Simulation summary

Within r2SCAN, CuAs (P63/mmc) is found to have a formation energy of 0.06 eV per atom.

Within r²SCAN+rVV10, KNbTe2 (R3m) (elements: metals) is found to have an energy of the cheapest swap of two unlike atoms of 4.16 eV.

Within r2SCAN, Mn3WSi4 (R3) is found to have a shear modulus of 93 GPa and a Young's modulus of 234 GPa.

a (10-12)-oriented Ti2LiSiO2 surface (P63/mmc) was studied in r2SCAN, where its surface energy equals 1.30 J/m².

ScBiSiO5 (P21/c) was studied in HSE06, where its calculated least direct gap equals 5.29 eV and its calculated band gap with spin-orbit coupling equals 4.68 eV.

Within r2SCAN, NaTl2BaB3O9 (R3) is found to have a formation energy of -2.08 eV per atom.

Within r2SCAN, L12 AgCu3 is found to have a net magnetic moment of 0.00 μB per atom.

Within r2SCAN, InV2C (P63/mmc) is found to have a mean surface energy of the equilibrium shape of 1.82 J/m², a share of the equilibrium shape on its main form of face of 43 %, a flatness of the equilibrium shape of 1, an elongation of the equilibrium shape of 1.05, a sphericity of the equilibrium shape of 0.92 and a formation energy of a 5 nm particle of -0.242 eV per atom.

a (201)-oriented Bi2Pd2Sr surface (P4/nmm) was studied in r2SCAN, where its surface energy equals 0.68 J/m².

The point defect H_i in HgAg2SiSeS3 (Cm) was studied in r²SCAN, against HSE06's band edges, where its formation energy of interstitial H⁺ at the valence-band top equals 0.38 eV.

a (001)-oriented Nb2Zr2LiGe2O surface (P4/nmm) was studied in PBEsol, where its work function equals 2.83 eV.

Within r2SCAN, W2Tl2O7 (P21/c) is found to have a formation energy of -2.00 eV per atom.

Within RPBE, Mg5Ni2ZnSb2Te4 (R3m) is found to have an adsorption energy of H by RPBE of -0.28 eV.

BiGa2Pd6Mg3 (I4/mmm) was studied in r2SCAN, where its net magnetic moment equals 0.00 μB per atom.

Sn3NiPr (I4mm) was studied in r2SCAN (remark: 4f levels left out), where its calculated band gap equals 0.00 eV.

GaCl2F (Ama2) was studied in r²SCAN+rVV10, where its density equals 2.32 g/cm³, its energy above competing phases equals 99 meV/atom and its cohesive energy equals 3.43 eV/atom.

ScO4N (Cmme) was studied in rev-vdW-DF2, where its volume equals 13.3 Å³ per atom.

The (001) surface of AgCu2TaS4 (P-42m) (slab: large) was studied in the study of adsorption in HSE06 (starting from r²SCAN's structures), where its adsorption energy of CO by HSE06 equals -0.88 eV.

Within r2SCAN, TiHf3Si4O16 (P-4m2) is found to have a shear modulus of 113 GPa and a Young's modulus of 292 GPa.

MgLi4N2 (P63mc) was studied in HSE06, where its calculated least direct gap equals 3.56 eV.

Within r2SCAN, the point defect O_i in Sn2Ba5O9 (C2) is found to have a binding energy of one added O atom of 0.64 eV, a volume that one added O atom takes up of 5.7 Å³ and a change of the cell's net moment with one O atom added of 0.00 μB.

Zn6Pt8Te (P4/mmm) was studied in r2SCAN, where its shear modulus equals 63 GPa and its Young's modulus equals 168 GPa.

Within r²SCAN+rVV10, TiBiNaO4 (P21/c) is found to have a volume of 13.1 Å³ per atom.

Ca10CoCr9O40 (C2) was studied in r²SCAN+U (remark: the magnetic order is undecided), where its net magnetic moment equals 0.08 μB per atom.

Within r2SCAN, Sn2Sc2Mg2O9 (P-3c1) is found to have a net magnetic moment of 0.00 μB per atom.

Within r²SCAN+rVV10, NiTaBaSe3 (Cmcm) is found to have a bulk modulus of 73 GPa.

Within r2SCAN, smithsonite (ZnCO3) is found to have an electronic permittivity by r2SCAN of 3.24.

Within r2SCAN, TiNb8C6As4 (P2/m) is found to have a formation energy of -0.63 eV per atom.

V8Bi7CaO32 (P1) was studied in HSE06, where its calculated band gap equals 0.96 eV.

Within r²SCANh, Ga16PtCa7Se16S16 (P2) is found to have a formation energy of -1.18 eV per atom.

Within r²SCAN+rVV10, Sc21KTe32 (P2/m) is found to have a shear modulus of 28 GPa and a Young's modulus of 68 GPa.

YGd2HO3ClF (P-3m1) was studied in r²SCAN+rVV10, where its largest atomic moment equals 6.85 μB, its magnetisation equals 0.00 T and its lead of parallel spins over the best other order equals -4 meV per magnetic atom.